DFT results

compound & symmetry & system & functional & remark & result \\
\hline
Zr$_2$TaNbO$_8$F$_2$ & P2 & - & SevenNet-l3i5 (machine-learned potential) & - & atomic volume 13.8 Å3/atom \\
dimolybdenum nitride (Mo$_2$N) & P$\bar{3}$1m & using the Ta$_2$N cell parameters & DFT-r2SCAN & - & lowest q = 0 optical phonon frequency ν$_{opt}$ (minus sign if imaginary) 121.3 cm⁻¹ \\
BaAuMg$_2$Si & I4mm & - & HSEsol & - & calculated band gap 0.00 eV \\
KNa2YCl6 & R3 & - & PET-OMAD-S (machine-learned potential) & without LO-TO splitting & highest optical phonon frequency at Γ 259 cm⁻¹ \\
NbRh3 & Pm-3m & -3% biaxial strain in the (111) plane, other dimensions held & MS0 & - & D(E) averaged from about 0.2 eV below to about 0.2 eV above E$_F$ 0.396 states/eV per atom; average electron speed at the Fermi level 6.339 10⁵ m/s; ΔE vs. the undeformed cell 64.86 meV atom⁻¹; average in-plane stress (σ$_{xx}$ + σ$_{yy}$)/2 (tensile > 0) -25.72 GPa \\
ScPS & P4/nmm & - & vdW-DF3-opt2 & - & atomic volume 16.4 Å3/atom \\
Mo$_6$IrCu & Pm$\bar{3}$ & - & MACE-MPA-0 (machine-learned potential) & without LO-TO splitting & highest optical phonon frequency at Γ 176 cm⁻¹ \\
YRuRhAs$_2$ & I$\bar{4}$m2 & - & DFT-HSE06 & without LO-TO splitting & highest optical phonon frequency at Γ 301 cm⁻¹ \\
MgGeP$_2$O$_8$ & C2/m & - & DFT-PBEsol & - & static relative permittivity 9.1 \\
Mn$_3$HgTe$_4$ & P1 & - & DFT-PBEsol & - & atomic volume 30.2 Å3/atom \\
CsMg4PAs2 & P4/mmm & - & DFT-HSE06 & - & calculated band gap 1.98 eV \\
Ca$_2$PtNi$_3$ & R$\bar{3}$m & - & r²SCAN+SOC & - & calculated band gap 0.00 eV \\